Computed values

DFT-LDA run on R-type WS₂/MoS₂ heterobilayer (WS₂ on top) with AbA CaC stacking, stacking sequence read from the bottom, uppercase = anion, commensurately strained, vertical applied field E = D/ε_0, up is positive, frozen geometry (remark: not checked against measurements) finished: calculated band gap at 2 V/nm = 1.186 eV
r2SCAN+rVV10 run on 2L In₂S₃ (α-In₂Se₃ type, fourfold sides outward, AbBcA BaCcB), notation starts at the bottom, capitals mark anions, subject to a perpendicular field D/ε0, positive when directed upward, structure kept fixed (remark: not checked against measurements) finished: calculated band gap at 2 V/nm = 1.298 eV
r2SCAN+rVV10 run on AbC AcB-stacked antiparallel bilayer HfS₂, notation starts at the bottom, capitals mark anions, subject to a perpendicular field D/ε0, positive when directed upward, structure kept fixed (remark: not checked against measurements) finished: calculated band gap at 2 V/nm = 1.375 eV
DFT-LDA run on R-type MoSe₂/WSe₂ heterobilayer (MoSe₂ on top) with AbA CaC stacking, stacking sequence read from the bottom, uppercase = anion, commensurately strained, vertical applied field E = D/ε_0, up is positive, frozen geometry (remark: not checked against measurements) finished: calculated band gap at 2 V/nm = 1.202 eV
r2SCAN+rVV10 run on CuInP2S6-type monolayer of CuInP2Se6 in its polar form, the polar form is taken with its dipole pointing up, in an applied vertical field D/ε0, positive upward, atoms held fixed (remark: not checked against measurements) finished: calculated band gap at 2 V/nm = 1.397 eV